| Compound | Space group | Case | Method | Remark | Total spin moment m_s of the cell [μB] | Largest atomic spin magnetic moment [μB] |
|---|---|---|---|---|---|---|
| yttrium orthoaluminate (YAlO₃) | R32 | neutral vacancy on the yttrium sublattice (V_Y), 40 atoms/cell | DFT-PBE | - | 3 | 0.376 |
| Sr₂NiTeO₆ | I4/m | substitutional lutetium impurity at the strontium site (Lu_Sr), 1/6 substitution | DFT-r2SCAN | not the ground state | 5.094 | 1.575 |
| InGaN2 | P3m1 | neutral Ga vacancy (site 3 of 3), 36-atom cell | DFT-PBE | - | 2.996 | 0.465 |
| beta-Si3N4 | P63/m | neutral N vacancy (site 2 of 2), 28-atom cell | DFT (LDA) | doubtful | 0.272 | 0.092 |
| Fe₄Co | I4/m | neutral iron-on-cobalt antisite defect (Fe_Co), 25 atoms/cell | DFT-HSE06 | - | 67.64 | 3.116 |
| InGaO3 | R-3 | Pb substituting for Ga, 25% Pb | DFT-PBEsol | doubtful | 0.438 | 0.109 |
| YLuTa₂O₈ | P2 | substitutional titanium impurity at the tantalum site (Ti_Ta) (site 2 of 2), 1/4 substitution | DFT-PBEsol | - | 0.944 | 0.109 |
| marcasite-type ruthenium diphosphide | Pnnm | substitutional cobalt impurity at the ruthenium site (Co_Ru), 1/8 substitution | r2SCAN+rVV10 | - | 1 | 0.776 |
| BaBe₃O₄ | P6̄2c | substitutional chlorine impurity at the oxygen site (Cl_O) (5-fold site), 1/32 substitution | DFT-PBE | - | 1 | 0.035 |
| BaSrHfTaO6 | F-43m | Cr substituting for Ta, 1 in 4 | DFT-PBE | - | 2.653 | 2.589 |
| thallium(I) iodide (TlI) | I4/mmm | neutral iodine self-interstitial (Iᵢ), biaxial ε_∥ = +1% on (001), 32 atoms/cell | DFT (LDA) | doubtful | 0.000 | 0.000 |
| InGaAl2O6 | R3 | N substituting for O (site 1 of 2), 16.7% N | LAK | - | 1 | 0.576 |
| Sc₂BiFeO₆ | R3 | neutral bismuth self-interstitial (Biᵢ), 40 atoms/cell | SCAN | - | 17 | 3.950 |
| GeSi2N4 | Pm | neutral Ge vacancy (site 2 of 2), 42-atom cell | DFT-PBEsol | doubtful: the moment doesn't fit the electron count, so bands are partly filled on this k-mesh | 3.886 | 0.645 |
| La₄HfZr₃O₁₄ | R3̄m | substitutional fluorine impurity at the oxygen site (F_O) (next to 2 Zr), 1/28 substitution | DFT-r2SCAN | - | 1 | 0.086 |
| W₄Se₇Te | P3m1 | substitutional iodine impurity at the selenium site (I_Se) (site 2 of 7), 1/21 substitution | PBE+D3(BJ) | doubtful | 0.188 | 0.029 |